DFT results

| compound | system | method | remark | +3/0 trap level above the GaN valence band edge [eV] |
|---|---|---|---|---|
| N_O near the interface of the SiO2-capped polar faces of GaN | 1.3 Å from the Ga-face GaN (0001) interface (interface 1) into the amorphous SiO2, bonded to 1 Ga + 1 Si | r2SCAN | one site in one model; includes a wider rearrangement of the stack; not converged with the cell's size; the same calculation in HSE06 missed its lab check | 0.47 |